Computed values

DFT-r2SCAN predicts that Cl on C's site next to interstitial H in 4H-SiC [P63mc] (4H polytype, charge -1, C1 but nearly Cs symmetry, local vibrational mode: the 2nd highest of 3) has an isotope shift of the harmonic wavenumber (D in place of the defect's H) of -369.6 cm-1 and a harmonic H/D wavenumber ratio (D in place of the defect's H) of 1.351.